Calculated properties

r²SCAN with HSE06 band edges run on Pt₂Ga₃ in contact with CdS(0001̄) (remark: this method failed its lab check) finished: n-type Schottky barrier height = -0.14 eV, p-type Schottky barrier height = 2.30 eV
r2SCAN meta-GGA run on crystalline CrOs deposited on amorphous HfO₂, interfacial oxygen 2 nm⁻² (remark: a learned potential made the glass) finished: Φ_m,vac (separated metal slab) = 5.346 eV, unrelaxed work of separation = 2.624 J m⁻²
r²SCAN+rVV10 with HSE06 band edges run on SiC(111)B (F4̄3m)/MgSiAs₂(100) junction finished: VBM of SiC relative to MgSiAs₂ = -0.69 eV, CBM of SiC relative to MgSiAs₂ = -0.22 eV
r2SCAN meta-GGA run on Y₅Si₃ in contact with InGaP₂(001) finished: interface energy E_int = -1.18 J m⁻²
r²SCAN+rVV10 run on ZnWO₄(110) with a Ni₂Ge(001) overlayer (remark: this method failed a lab check: work of separation) finished: work of separation = 1.41 J m⁻²
r²SCAN with HSE06 band edges run on PtTi deposited on amorphous HfO₂ (remark: a learned potential made the glass; doubtful) finished: p-type Schottky barrier height = 4.095 eV
r2SCAN meta-GGA run on Pt₃Bi deposited on amorphous Al₂O₃ (remark: a learned potential made the glass; this method failed a lab check: effective work function on HfO₂) finished: gate electrode EWF = 4.486 eV
r²SCAN+rVV10 run on Cs₂SnCl₆(110) with a NiAl(110) overlayer finished: shortest nearest-neighbor distance across the interface = 2.29 Å, interface dipole potential step ΔV = 0.50 eV